DFT results

LDA on rescaled PBEsol geometries run on Rh in Fm-3m, No. 225, step edge parallel to [001] between (110) terraces, no reconstruction, monolayer-high, from the (430) vicinal surface with 9.3 Å wide terraces (remark: the same calculation in r2SCAN+rVV10 missed its lab check; not converged with the slab's thickness or the k-mesh) finished: step formation energy E_step per unit cell along the step = 302 meV, E_step per unit length = 80.4 meV/Å
DFT-PBEsol run on Si(111) slab with H atoms on the remaining surface sites, band of the Ge-H stretch of GeH bonded to three Si (one mode per cell) at the reacting site before the step Cl* + H* → HCl(g) (at two neighbouring top atoms (Ge-Cl and Ge-H)), 1.2 nm² surface cell finished: band position (harmonic approximation) = 2020 cm^-1
DFT-HSE06 run on GaAs, point defect Ta_i, charge-state-specific ground-state geometry finished: double donor level (2+/1+) above E_v = 0.89 eV, pressure coefficient of the (+2/+1) transition level relative to the valence band maximum = -17 meV/GPa, pressure derivative of the (+2/+1) level depth below the conduction-band minimum = 134 meV/GPa
LAK on r2SCAN geometries run on amorphous InGaZnO_x (In/Ga/Zn molar ratio 4/1/1), In atom (bonded to 5 O and 1 H; to 5 O without the defect; 2.09 Å from the defect) at interstitial H (charge -1; as H on metal; nearest metals In at 1.8 Å, In at 2.1 Å, Zn at 3.0 Å, In at 3.1 Å and In at 3.4 Å) (remark: such values missed their lab check, which had only other elements; a learned potential made the glass; usually not the lowest form at this charge) finished: ¹¹⁵In C_Q = -352 MHz
DFT-r2SCAN run on C in Fd-3m, As on C's site next to interstitial C, charge -1, Cs symmetry, local vibrational mode: the 3rd highest of 5 found about its light atoms, mostly of atoms other than the defect's C (remark: the defect has a further local mode, which wasn't calculated) finished: harmonic wavenumber ν̃ = 1459 cm^-1, harmonic wavenumber for ¹²C → ¹³C substitution at a site 1.33 Å from the C atom of the defect = 1448 cm^-1
rev-vdW-DF2 run on (001) face of bare monoclinic WO3, ordered monolayer of the carboxylic acid C8H8O2 (R-COOH → RCOO* + H*, R = benzyl, H* on a surface anion), 2-molecule cell, 3.69 molecules/nm² (remark: this kind of calculation missed its lab check; protons moved, so the layer isn't quite the equation's product) finished: SAM thickness (uncoated surface's top atom to molecules' top atom, H atoms excluded) = 5.4 Å
DFT-PBEsol run on Janus monolayer PbSnS2 of SnS type with Sn–S in the top sublayer and Pb–S in the bottom sublayer, PE phase, fixed FE cell (remark: not checked against measurements) finished: total energy minus that of the polar form = 2.97 meV per 4-atom cell
rev-vdW-DF2 run on step Ir(1,5-COD)(Cp)* ⟶ Ir(cyclo[CCHCHCHCH])(1,5-COD)* + H* on the (211) surface of Ir, cod: 1,5-cyclooctadiene (remark: the barrier may be far too high, as the path may not begin at the reactant's lowest pose; DFT didn't follow the whole path) finished: stretched C-H bond length in the TS geometry (bond breaking) = 1.19 Å, TS imaginary mode frequency with a frozen slab (absolute value) = 79 cm^-1, net Bader charge of the adsorbate at the transition state = -0.01 e, ΔZPE‡ (forward) = -0.18 eV
HSE06 on r2SCAN+rVV10 geometries run on Be+Ge co-substituted GaN in the zinc blende structure (cation site fractions: Be 16.7%, Ge 16.7%), stress-free, Ga32Be8Ge8N48 SQS supercell, one configuration (remark: not checked against measurements) finished: highest occupied level relative to that of the wurtzite phase, aligned at the anions = -0.34 eV, ΔE_c relative to wurtzite (anion-aligned) = -0.05 eV
harmonic transition-state theory on r2SCAN+rVV10//rev-vdW-DF2 run on conversion of surface-bound CH3CH2I to surface-bound CH3CHI and one H adatom on Mo(110) with acac preadsorbed at an areal density of 2.3 nm⁻², 1.75 nm² cell, acac: acetylacetonate (remark: the same calculation in rev-vdW-DF2 missed its lab check on clean surfaces' barriers; the layer has a lower arrangement that the search missed) finished: 200 °C forward rate constant, log10(k/s⁻¹) = 3.0, 300 °C forward rate constant, log10(k/s⁻¹) = 4.6, 400 °C forward rate constant, log10(k/s⁻¹) = 5.7
LAK ΔSCF on r2SCAN geometries run on amorphous Ga-Zn oxide (Ga:Zn = 5:1), Ga atom (with a share of the trapped electrons; neighbours O at 1.80, 1.90 and 1.96 Å; nearest metal Ga at 2.35 Å; 1.77 Å from the defect) at an O vacancy holding one H (charge -1; as H on metal; the missing O was bonded to 3 Ga; nearest metals Ga at 1.8 Å, Ga at 1.8 Å, Ga at 1.9 Å, Zn at 3.6 Å and Ga at 3.6 Å) (remark: not checked against measurements; a learned potential made the glass; metals trap two of the electrons; without the cell's charged background, about 0.2 eV higher per unit of positive charge) finished: Ga 2p core-level shift (CLS) from the mean Ga binding energy in the pristine film = -1.01 eV
DFT (LDA) run on polar orthorhombic (Pca21) Hf0.75Zr0.25O2 with Sc on 12.5% of the cation sites and compensating vacancies on 3.12% of the O sites, stress-free, one quasi-random Hf21Zr7Sc4O62 cell, single domain, axis 1 the long one and 3 along the polarization as counted from fluorite (remark: not checked against measurements; the polar phase is strongly distorted; functionals disagree widely) finished: piezoelectric modulus e33 = -0.16 C m⁻²